Si substituting for Ga (site 4 of 4) in Ga4Al4P3As5 (Pm) (1 in 8) was studied in WC (remark: doubtful: it includes the strain energy of another functional's geometry), where its ΔE_sub equals 1.2 eV. Within revPBE+D3(BJ), InGa2Al2As5 (I-4m2, No. 119) (remark: doubtful: it includes the strain energy of another functional's geometry) is found to have a formation enthalpy of -0.3 eV atom⁻¹. Within HSE06@PBE, an atomically thin sheet of Sb2Se2Te (R3m, No. 160) (3L) is found to have a calculated direct band gap of 0.313 eV. The (0001) facet of 4H hexagonal silver (4.7-Å-thick slab) was studied in GGA-PBE (remark: doubtful: it includes the strain energy of another functional's geometry), where its surface formation energy equals 0.7 J m⁻². In the lab, Ag (Fm-3m) shows a mean surface energy of 1.14 J/m² (crystal-vapour). An atomically thin sheet of As2Te3 (arsenic tritelluride) (C2/m, No. 12) (2L) was studied in LDA, where its electron affinity χ equals 4.4 eV. A gallium dopant on a silicon site (site 3 of 3) in HfSiC2 (P3m1, No. 156) (1 of 9 replaced) was studied in PET-OMat-S+D3(BJ) (machine-learned potential), where its ΔE_sub equals 1.4 eV. Within GGA-PBEsol, the (11-20) surface of InAlN2 (P3m1) (6.6 Å film) is found to have an ionization potential (IP) of 5.4 eV. ordered In0.5Ga0.5N (P3m1, No. 156) was studied in GGA-PBEsol, where its formation enthalpy equals -0.3 eV atom⁻¹. Se (selenium) (Pbam, No. 55) was studied in r2SCAN+D3(BJ), where its N(E) within ~0.4 eV of EF equals 0.446 states/eV per atom. HfTa2O6 (P-3m1, No. 164) was studied in GGA-PBEsol, where its formation enthalpy equals -2.8 eV atom⁻¹. Cs3Sn2PbBr9 (P-3m1, No. 164) was studied in vdW-DF-C09, where its V/N equals 38 Å³/atom. In3Al2GaN6 (Cm, No. 8) was studied in r²SCAN (remark: doubtful: it includes the strain energy of another functional's geometry), where its ΔE_mix vs. Cm InGaN2 and Cm InAlN2 equals -5.458 meV per atom. A nitrogen dopant on a carbon site (site 4 of 5) in SiC (silicon carbide) (P3m1, No. 156) (1 of 20 replaced) was studied in rSCAN (remark: doubtful), where its total spin moment ms of the cell equals 0.125 Bohr magnetons and its largest local spin magnetic moment μ_spin equals 0.006 Bohr magnetons. Within SevenNet-l3i5+D3(BJ) (machine-learned potential), ThTe3 (thorium tritelluride) (P2_1/m, No. 11) is found to have a formation enthalpy of -1.0 eV atom⁻¹. The (100) facet of SiHfO4 (P4/nbm, No. 125) (5.0-Å-thick slab) was studied in revPBE, where its electron affinity χ equals 2.6 eV. The (11-20) facet of AlCu (P-6m2, No. 187) (8.3-Å-thick slab) was studied in LDA, where its vacuum work function equals 4.3 eV. ordered In0.6Al0.4As (Imm2, No. 44) was studied in GGA-PBE, where its lattice parameter a equals 4.241 Å, its unit-cell edge length b equals 21.25 Å, its c lattice constant equals 5.987 Å, its crystal density equals 4.759 g cm⁻³, its nearest-neighbor distance averaged over all atoms equals 2.549 Å and its average distance d_avg from As to the 4 nearest atoms equals 2.600 Å. Nb substituting for W in Na2WO4 (Fd-3m) (1 in 4) was studied in GGA-PBE (remark: doubtful), where its ΔE_sub equals 1.3 eV. Within GGA-PBEsol, a neutral C-on-N antisite (site 2 of 3) in Nb2Mo2CN3 (P3m1) (32-atom cell, from the pure elements) is found to have a defect formation energy of 1.5 eV. Neutral interstitial hydrogen in VPt3 (Pm-3m, No. 221) (Pt-rich limit, 32-atom supercell) was studied in SevenNet-0 (machine-learned potential), where its defect formation energy equals 0.7 eV. Ga4P2AsSb (R3m) was studied in PET-OMat-S (machine-learned potential), where its formation enthalpy equals -0.3 eV atom⁻¹. The (10-10) facet of ScAgGe (P-62m, No. 189) (9.8-Å-thick slab) was studied in GGA-PBEsol, where its surface formation energy equals 1.6 J m⁻². Within PBEsol+U, the (010) facet of NaCoF4 (Cmmm, No. 65) (7.1-Å-thick slab) is found to have an electron affinity χ of 6.4 eV. NaLi6Sc (R-3m, No. 166) was studied in GGA-PBEsol, where its N(E) within ~0.4 eV of EF equals 0.830 states/eV per atom.